Crystal & Symmetry & Case & Functional & Remark & Lowest resonant phonon-scattering frequency, sharp or broad, from the scattering phase shifts [THz] \\
\hline
diamond cubic Si & Fd-3m & Ti on Si's site, neutral & PBEsol (partly with r²SCAN force constants) + T-matrix & not checked against measurements; from a small supercell, whose images affect the defect strongly & 2.2 \\